DFT results

At the vdW-DF-cx level, orthorhombic SnOsSe [Pmn2_1] shows a cell volume per atom of 20.1 Å3/atom.
At the PBEsol level, A15 V3Ge shows a ρ of 7.183 g/cm3, a mean nearest-neighbour distance of 2.423 Å, a length of lattice vector a of 4.706 Å and an avg. NN distance at the V site (14 neighbors) of 2.735 Å. When V3Ge (Pm-3n) is measured, a = 4.769 Å (beta-W type (A15), X-ray diffraction).